First-principles data

zinc-blende GaAs in F-43m, interstitial As, net spin 0 μB at charge +1 and 1 μB at charge 0, in a metastable form at charge +1 by r²SCAN => offset ΔQ of the potential energy curve minima for charge states +1 and 0 2.55 amu^½ Å, max. atomic displacement, +1/0 0.14 Å
diamond cubic Si in Fd-3m, no. 227, substitutional O impurity, total magnetization (μB): 1 for q = +1, 0 for q = 0 by DD-r²SCAN (remark: it has rearranged away from the named sites) => offset ΔQ of the potential energy curve minima for charge states +1 and 0 4.90 amu^½ Å, max. atomic displacement, +1/0 0.57 Å
zinc-blende ZnSe, Zn vacancy defect, total magnetic moment 0 μB for q = 0 and 1 μB for q = -1, metastable configuration at q = -1 by HSE => offset ΔQ of the potential energy curve minima for charge states 0 and -1 11.95 amu^½ Å, max. atomic displacement, 0/-1 0.67 Å
rutile GeO2 in P42/mnm, Cr on Ge's site, net spin 2 μB at charge 0 and 3 μB at charge -1 by HSE => offset ΔQ of the potential energy curve minima for charge states 0 and -1 0.88 amu^½ Å, max. atomic displacement, 0/-1 0.07 Å
alpha-Al2O3 in R-3c, C on O's site next to interstitial H, net spin 0 μB at charge +3 and 1 μB at charge +2, in a metastable form at charge +2 by DD-r²SCAN (remark: it has rearranged away from the named sites; one charge is never the lowest (negative U)) => offset ΔQ of the potential energy curve minima for charge states +3 and +2 3.51 amu^½ Å, max. atomic displacement, +3/+2 0.66 Å
extra O atom at an interstitial site near the amorphous HfO2/amorphous InGaZnO4 interface, in a-InGaZnO4 6.9 Å from interface 2, nearest neighbours 1 In + 1 O + 1 Zn when q = 0, 1 Ga + 3 Zn when q = -2 by HSE (remark: one site in one model; a metastable level; the glass itself may hold the carrier; includes a wider rearrangement of the stack; this method missed its lab check; includes rebonding) => total mass-weighted displacement, 0/-1 22.9 amu^½ Å
3C-SiC in F-43m, no. 216, Au at the Si position, total magnetization (μB): 2 for q = +1, 3 for q = 0 by r²SCAN => offset ΔQ of the potential energy curve minima for charge states +1 and 0 0.59 amu^½ Å, max. atomic displacement, +1/0 0.04 Å
monoclinic HfO2 in P21/c, In on Hf's site next to interstitial H, net spin 1 μB at charge +1 and 0 μB at charge 0 by HSE => offset ΔQ of the potential energy curve minima for charge states +1 and 0 3.20 amu^½ Å, max. atomic displacement, +1/0 0.26 Å
wurtzite GaN in P63mc, B on Ga's site next to Fe on Ga's site, net spin 4 μB at charge +1 and 5 μB at charge 0 by HSE (remark: may be a broken-symmetry spin state) => offset ΔQ of the potential energy curve minima for charge states +1 and 0 3.91 amu^½ Å, max. atomic displacement, +1/0 0.56 Å
zinc-blende SiGe, Cu at the Si position, ordered-alloy cell, N↑ − N↓ equivalent to 1 μB with defect charge -2 and 0 μB with defect charge -3 by HISS => offset ΔQ of the potential energy curve minima for charge states -2 and -3 2.11 amu^½ Å, max. atomic displacement, -2/-3 0.09 Å
cubic diamond (C), H interstitial defect complexed with a substitutional B impurity, total magnetization (μB): 1 for q = -1, 0 for q = -2 by HSE (remark: the pair isn't bound at some charges) => offset ΔQ of the potential energy curve minima for charge states -1 and -2 0.32 amu^½ Å, max. atomic displacement, -1/-2 0.07 Å
As vacancy near the heterointerface of Al0.25Ga0.75As grown pseudomorphically on GaAs(001), Al0.25Ga0.75As side of interface 2, d = 7.8 Å, NN = 1 Al + 3 Ga by HSE (remark: one site in one model; this method missed its lab check; includes rebonding) => total mass-weighted displacement, +1/-1 15.8 amu^½ Å
β-Ga2O3 in C2/m, Be on Ga's site next to a vacancy of O, on the Ga site with 6 O neighbours at a mean 2.00 Å and the O site with 3 Ga neighbours at a mean 1.87 Å, net spin 1 μB at charge 0 and 0 μB at charge -1, in a metastable form at charge 0 by r²SCAN (remark: one charge is never the lowest (negative U)) => offset ΔQ of the potential energy curve minima for charge states 0 and -1 3.04 amu^½ Å, max. atomic displacement, 0/-1 0.23 Å
extra O atom at an interstitial site near the amorphous Al2O3/amorphous In3GaZn2O8 interface, interface 2, 2.6 Å into a-In3GaZn2O8, charge +1: bonded to 1 O + 1 Zn, charge -2: bonded to 1 Ga + 1 In + 1 Zn by HSE (remark: one site in one model; a metastable level; the glass itself may hold the carrier; its depth differs with its charge; this method missed its lab check; includes rebonding) => total mass-weighted displacement, 0/-1 14.5 amu^½ Å
2H-AlN, Sr at the Al position, total magnetization (μB): 1 for q = 0, 0 for q = -1 by DD-r²SCAN => offset ΔQ of the potential energy curve minima for charge states 0 and -1 2.15 amu^½ Å, max. atomic displacement, 0/-1 0.16 Å
HfZrO4 in Pc, no. 7, La at the Hf position, total magnetization (μB): 2 for q = +1, 1 for q = 0 by HSE (remark: the same atoms are lower as another defect) => offset ΔQ of the potential energy curve minima for charge states +1 and 0 3.22 amu^½ Å, max. atomic displacement, +1/0 0.24 Å
BN in F-43m, no. 216, Co at the B position, total magnetization (μB): 2 for q = 0, 3 for q = -1 by DD-r²SCAN => offset ΔQ of the potential energy curve minima for charge states 0 and -1 0.65 amu^½ Å, max. atomic displacement, 0/-1 0.09 Å
Si2N2O in Cmc21, P on Si's site, net spin 1 μB at charge -2 and 0 μB at charge -3, in a metastable form at charge -2 by HSE (remark: it has rearranged away from the named sites; one charge is never the lowest (negative U)) => offset ΔQ of the potential energy curve minima for charge states -2 and -3 2.55 amu^½ Å, max. atomic displacement, -2/-3 0.32 Å
α-quartz SiO2 in P3221, no. 154, O vacancy defect complexed with Zr at the Si position, total magnetic moment 0 μB for q = +2 and 1 μB for q = +1, metastable configuration at q = +1 by DD-r²SCAN (remark: it has rearranged away from the named sites; one charge is never the lowest (negative U); an unsure charge correction) => offset ΔQ of the potential energy curve minima for charge states +2 and +1 17.79 amu^½ Å, max. atomic displacement, +2/+1 1.77 Å
rutile TiO2 in P42/mnm, no. 136, Re at the Ti position, total magnetization (μB): 0 for q = +3, 1 for q = +2 by DD-r²SCAN (remark: depends on the cell's size) => offset ΔQ of the potential energy curve minima for charge states +3 and +2 2.39 amu^½ Å, max. atomic displacement, +3/+2 0.11 Å
m-ZrO2, C interstitial defect, total magnetic moment 0 μB for q = +4 and 1 μB for q = +3, metastable configuration at q = +4 by DD-r²SCAN (remark: one charge is never the lowest (negative U)) => offset ΔQ of the potential energy curve minima for charge states +4 and +3 2.64 amu^½ Å, max. atomic displacement, +4/+3 0.39 Å
wurtzite ZnO, Se at the O position, total magnetization (μB): 1 for q = +1, 0 for q = 0 by HISS => offset ΔQ of the potential energy curve minima for charge states +1 and 0 2.51 amu^½ Å, max. atomic displacement, +1/0 0.21 Å
tetragonal SrTiO3 in I4/mcm, no. 140, Cr at the Ti position, total magnetization (μB): 0 for q = +2, 1 for q = +1 by HISS (remark: the same atoms are lower as another defect; depends on the cell's size; may include a distortion of the host itself) => offset ΔQ of the potential energy curve minima for charge states +2 and +1 2.12 amu^½ Å, max. atomic displacement, +2/+1 0.09 Å
zinc-blende InP in F-43m, no. 216, Ni at the In position, total magnetization (μB): 3 for q = 0, 2 for q = -1 by DD-r²SCAN => offset ΔQ of the potential energy curve minima for charge states 0 and -1 2.14 amu^½ Å, max. atomic displacement, 0/-1 0.15 Å
missing O atom near the interface of a SiO2 film on Ge(001), a-SiO2 side, 5.3 Å from interface 2, site with 2 Si nearest neighbors by HSE (remark: one site in one model; one charge is only metastable; this method missed its lab check; includes rebonding) => total mass-weighted displacement, +2/0 10.9 amu^½ Å
MgO in Fm-3m, no. 225, Os at the Mg position, total magnetization (μB): 3 for q = +3, 2 for q = +2 by DD-r²SCAN => offset ΔQ of the potential energy curve minima for charge states +3 and +2 1.07 amu^½ Å, max. atomic displacement, +3/+2 0.09 Å
Zn_Hf near the a-HfO2/a-InGa3Zn2O8 interface, a-InGa3Zn2O8 side, 0.1 Å from interface 1, site with 6 O nearest neighbors by HSE (remark: one site in one model; a metastable level; includes a wider rearrangement of the stack; not converged with the cell's size; this method missed its lab check; includes rebonding) => total mass-weighted displacement, 0/-1 14.7 amu^½ Å
interstitial O atom near the interface of SiO2 with GaN(1-100), in amorphous SiO2, 0.7 Å from interface 1, coordinated by 2 Ga and 1 Si in charge state +2 and by 1 Ga and 1 Si in charge state -2 by HSE (remark: one site in one model; this method missed its lab check; includes rebonding) => total mass-weighted displacement, 0/-2 8.5 amu^½ Å
HfSiO4 in I41/amd, no. 141, Sn at the Hf position, total magnetization (μB): 1 for q = -1, 0 for q = -2 by HISS (remark: one charge is never the lowest (negative U)) => offset ΔQ of the potential energy curve minima for charge states -1 and -2 2.22 amu^½ Å, max. atomic displacement, -1/-2 0.13 Å